Simulation summary

Br6Cs2RbTl (Fm-3m, #225)
functional: r²SCAN+rVV10
net moment: 0.00 μB/atom